Ni11AuSn4Te8 (0001) surface [No. 194] by the study of adsorption in HSE06 (starting from r²SCAN's structures) → adsorption energy of COOH by HSE06 -0.32 eV, adsorption energy of HCOO by HSE06 -0.40 eV, adsorption energy of COOH less that of HCOO by HSE06 0.09 eV